Computed values

At the HSE06 with spin-orbit coupling level, Br3SbZn3 (Pm, no. 6) shows a linear coefficient of the conduction edge's spin splitting in HSE06 of 0.24 eV Å, an overall share of the conduction edge's spins on one axis in HSE06 of 90 %, an excess of the least direct gap over the band gap with spin-orbit coupling in HSE06 of 0.00 eV, an overall share of the valence edge's spins on one axis in HSE06 of 99 %, a valley splitting of the valence edge in HSE06 of 0.000 meV and a share of Rashba's pattern in the conduction edge's spins in HSE06 of 78 %.